Computed values

compound & symmetry & system & method & result & experimental value \\
\hline
ScRe2C2 & P-3m1 & - & r²SCAN & atomic volume 11.5 Å³ per atom & - \\
Fe21NaO32 & C2 & - & r²SCAN+U & magnetization M 0.46 μB/atom & - \\
Y2(CN2)3 & R-3c & - & r²SCAN+rVV10 & formation enthalpy -0.95 eV/atom & - \\
Fe3Ni & P63/mmc & (20-21) surface & r²SCAN & surface energy σ 1.72 J/m² & - \\
CSnSr & P2_1/m & - & r²SCAN & ρ_calc 4.82 g/cm³; decomposition energy (negative if stable) 12 meV/atom; E_coh per atom 4.74 eV/atom; DOS at EF 0.26 per eV per atom & - \\
Fe2V2O7 & C2/c & - & r²SCAN+U & ρ_calc 3.61 g/cm³; decomposition energy (negative if stable) 23 meV/atom & - \\
Cr6IrScTe12 & P-31m & - & r²SCAN & bulk modulus B 48 GPa & - \\
K2Si4Sr & P2_13 & - & PBEsol-1/2 & difference between the minimum direct gap and the fundamental gap in PBEsol-1/2 0.06 eV & - \\
C5Mo4Ti3 & R-3m & - & r²SCAN & formation enthalpy -0.60 eV/atom & - \\
Cd3Fe2Li5Mn2Rb7Se14 & F222 & - & r²SCAN+rVV10 & elastic shear modulus 17 GPa; E-modulus 42 GPa & - \\
CaCuFeLaO5 & P4mm & (110) facet & r²SCAN+U & surface energy σ 1.37 J/m² & - \\
LaCu2InO5 & P1 & - & r²SCAN & atomic volume 13.5 Å³ per atom & - \\
MgSiO3 & Cc & - & DD-r²SCANH & calculated band-gap energy 8.93 eV & MgSiO3 (enstatite, Pbca): band gap 8.8 eV (300 K, normal-incidence specular reflectance) \\
Ba2O7Ru2 & Ima2 & - & r²SCAN & m_net per magnetic atom (spins free to rotate) 0.00 μB & - \\
AcFe2Ge2 & C2/m & - & r²SCAN & formation enthalpy -0.27 eV/atom & - \\
BaCa2O48V18 & P-1 & - & r²SCAN+U & ρ_calc 3.30 g/cm³; decomposition energy (negative if stable) 35 meV/atom & - \\
As2Se5Zr & P-1 & - & r²SCAN+rVV10 & formation enthalpy -0.66 eV/atom & - \\
MgNa4O6W & C2/c & - & r²SCAN+rVV10 & elastic shear modulus 66 GPa; E-modulus 162 GPa & - \\
Cl7TlYbZn & P-1 & - & the free ion's multiplets & free-ion μ_eff of the f ion at 300 K 4.5 μB & - \\
GaLuO & Cmcm & - & r²SCAN & formation enthalpy -2.21 eV/atom & - \\
AgCo2Zr & P4/mmm & - & r²SCAN & maximum local magnetic moment 0.86 μB; volume magnetization μ0M 0.17 T; magnitude of the spin polarisation of the Fermi-level density of states 83 %; min(E_non-FM) − EFM 20 meV per magnetic atom & - \\
HfTiSbSe6 & P21/m & - & r²SCAN+rVV10 & atomic volume 25.8 Å³ per atom & - \\
CuF2LiNaO & P-1 & - & r²SCAN & maximum local magnetic moment 0.61 μB; volume magnetization μ0M 0.00 T; min(E_non-FM) − EFM -50 meV per magnetic atom & - \\
K2Na3B3 & Cmce & - & r²SCAN & formation enthalpy 0.01 eV/atom & - \\